Within r2SCAN ΔSCF, a Ga atom (neighbours O at 1.83, 1.86 and 1.89 Å; H at 1.62 Å; nearest metal Ga at 2.81 Å; 1.62 Å from the defect) at an O vacancy with one H 3.4 Å away (charge -1; as H on metal; the missing O was bonded to 2 In, 1 Ga and 1 Zn; the metals nearest to the vacant site are In at 1.5 Å, In at 1.8 Å, In at 2.6 Å, In at 2.8 Å and Ga at 3.4 Å) in amorphous indium gallium zinc oxide with an atomic ratio of In:Ga:Zn = 2:3:1 (remark: not checked against measurements; a learned potential made the glass; metals trap two of the electrons, and in HSE06 such forms are almost never as stable as charge +1; without the cell's charged background, about 0.2 eV higher per unit of positive charge) is found to have a Ga 2p XPS binding energy shift vs. the mean over Ga atoms in the defect-free film of -0.20 eV.